Calculated properties

| Formula | Method | Result |
|---|---|---|
| O–Si⁴⁺–O migration pathway of sodium around site 4 at the interface between Si(001) and SiO₂ (model A, Si–O–Si angles of 126° and 162°) | PET-MAD (a learned potential) | formation energy with the atom's chemical potential taken in crystalline Si -2.25 eV; migration energy 0.0210 eV |
| B substituting for Si in plane 4 (site 2, 4 Si neighbors) at the a-Ti₀.₅₀Si₀.₅₀/Si interface, sample 20 | r2SCAN | ΔV on dopant incorporation -10.4 Å³; remaining energy difference once the dopant is removed 0.00076 eV; absolute residual volume change after dopant removal 0.40 Å³ |
| O/Al(111) at +6% strain | the mean of r2SCAN and BEEF-vdW | O adsorption energy at 1/4 ML coverage -4.51 eV; perpendicular O vibrational frequency at 1/4 ML 366 cm⁻¹; energy of interchanging the first and second layers of the O-covered surface 0.00 eV atom⁻¹ |
| P in a void of the film (site 3, with 4 Ti and 4 Si as neighbours) at a contact of amorphous Ti0.50Si0.50 on Si, sample 17 | PET-MAD (a learned potential, unrelaxed) | dopant segregation energy referenced to the bulk 2.98 eV |
| Σ3 twist (110) molybdenum grain boundary with an impurity O atom occupying interstice 3 | PET-MAD (a learned potential) | mean segregation energy ΔE_seg per point defect -1.90 eV; volume expansion per unit boundary area 0.290 angstrom |
| oxygen on Ni(111) | r2SCAN (our DFT code, four layers) | O adsorption energy at 1/4 ML coverage -2.61 eV; adsorption energy of oxygen on increasing the coverage from 1/4 to 1/2 ML -1.65 eV; Φ(1/4 ML) − Φ(clean) 0.90 eV; perpendicular O vibrational frequency at 1/4 ML 512 cm⁻¹ |
| a Σ11(332) grain boundary in Mo with S in hole 1 | PET-MAD (a learned potential) | mean segregation energy ΔE_seg per point defect -2.04 eV; EGB 0.386 J/m2; volume expansion per unit boundary area 0.657 angstrom |
| O2 on Zr(0001), bare | BEEF-vdW (VASP) | dissociation barrier of O₂ 0.00 eV; adsorption energy of dissociatively adsorbed O₂ -11.4 eV; electron work function prior to the arrival of O₂ 4.41 eV |
| As substituting for Si on the film side of the interface between Si and amorphous Ti₀.₅₀Si₀.₅₀ (sample 4, site 1, coordinated by 1 Ti and 3 Si) | r2SCAN (VASP, relaxed) | dopant segregation energy referenced to the bulk -0.736 eV; change in electron Schottky barrier height -0.042 eV; ΔV on dopant incorporation 2.05 Å³ |
| H hopping along Si⁰-Si²⁺-O at a thick Si(001)/SiO2 interface, model D (entry 16: Si-Si 2.31 Å, Si-O-Si 132°) with charge +1 | PET-MAD (a learned potential) | defect formation energy E_form (atom referenced to its energy in c-Si, reference host in the same charge state) -0.112 eV; hop reaction energy (EFS − EIS) 0.0677 eV |
| Σ7 twist (111) grain boundary in Cu, second form, with C in hole 1 and C for its roomy atom | PET-MAD (a learned potential) | mean segregation energy ΔE_seg per point defect -0.645 eV; EGB 0.122 J/m2; volume expansion per unit boundary area 0.659 angstrom |
| H₃Si–SiH₃ bond insertion by GeH₂ | OrbMol (a learned potential, on PBE0 structures) | insertion TS energy relative to isolated reactants 6.96 kJ mol⁻¹; ΔE_rxn -183.18 kJ mol⁻¹; S–T splitting of the inserting fragment 78.11 kJ mol⁻¹ |
| single O hop via Si⁰-Si²⁺-O (Si(001)/SiO₂ interface, model B, entry #35, r(Si-Si) = 2.42 Å, θ(Si-O-Si) = 145°, strain ε = +2.0%) | PET-MAD (a learned potential) | hop reaction energy (EFS − EIS) 5.87 eV; migration energy 6.24 eV |
| Σ3 twist (110) molybdenum grain boundary with an impurity C atom occupying interstice 2 | PET-MAD (a learned potential) | mean segregation energy ΔE_seg per point defect -1.16 eV; volume expansion per unit boundary area 0.261 angstrom |
| boron replacing silicon at site 1 (surrounded by 2 Ge and 2 Si) in atomic layer 3 of sample 16 of an amorphous Ti₀.₅₀(Si,Ge)0.50 contact on Si₀.₅Ge₀.₅ | r2SCAN (our DFT code, unrelaxed) | dopant segregation energy referenced to the bulk 0.0902 eV; change in electron Schottky barrier height 0.247 eV |
| O/Ag(1 ML)/Zr/Ag(111) system subjected to +2% strain | PET-MAD (a learned potential) | O adsorption energy at 1/4 ML coverage -1.78 eV; adsorption energy of oxygen on increasing the coverage from 1/4 to 1/2 ML -0.33 eV; E_ads(O) from 1/2 to 1 ML 0.995 eV; perpendicular O vibrational frequency at 1/4 ML 359 cm⁻¹ |